{"formula": "Hf2TcAl", "sg": "Fm-3m, #225", "xc": "phonons alone in PBEsol, at 300 K", "mean free path of electrons at 300 K [nm]": 6.0}
{"formula": "BiScBr6", "sg": "R3, #146", "case": "temperature: 300, bands: hse06, carriers: holes, doping: 19", "xc": "perturbation theory (r²SCAN)", "electronic permittivity, as AMSET was given it": 4.3}
{"formula": "B2 ScCu", "sg": "Pm-3m", "xc": "linear response in PBEsol", "electron-phonon coupling λ": 0.46}
{"formula": "BaRu2P2", "sg": "I4/mmm, #139", "xc": "DFT (PBEsol)", "phonon-limited resistivity at 300 K along the best direction [μΩ cm]": 18.23, "ratio of the highest to the lowest resistivity by direction": 1.28, "phonon-limited resistivity at 77 K by Ziman's formula [μΩ cm]": 2.71, "rise of the phonon-limited resistivity with temperature at 300 K [% per K]": 0.39, "Drude lifetime of the electrons at 300 K [fs]": 21.8, "plasma energy in PBEsol [eV]": 3.38}